2H-WS2 [P63/mmc], neutral tungsten vacancy (VW), W-rich | r2SCAN+rVV10 | defect formation energy without geometry optimisation: 7.06 eV | change in net magnetisation: 0.0 Bohr magnetons
Cs3Y(PO4)2 [P21], chlorine substituting for oxygen (ClO), site 2a at 0.43 0.32 0.99, in the growth that favours it most | r2SCAN with HSE06 band edges | defect formation energy of the +1 charge state for EF at the valence band edge: -1.35 eV | defect formation energy of the 0 charge state for EF at the valence band edge: 2.75 eV | defect formation energy of the -1 charge state for EF at the valence band edge: 6.36 eV
Cd2B2O5 [P-1], Cd vacancy, site 2i at 0.23 0.35 0.09 | r2SCAN with HSE06 band edges (remark: further charges may be stable) | (2+/0) level relative to the valence band maximum: 0.26 eV | (2+/0) level's depth below the conduction band minimum: 4.09 eV | (-/2-) level relative to the valence band maximum: 1.96 eV | (-/2-) level's depth below the conduction band minimum: 2.39 eV
A-type Dy2O3, chlorine substituting for oxygen (ClO), site 1a at 0 0 0, in the growth that favours it most | r2SCAN with HSE06 band edges | formation energy (EF = Eg/2): 0.14 eV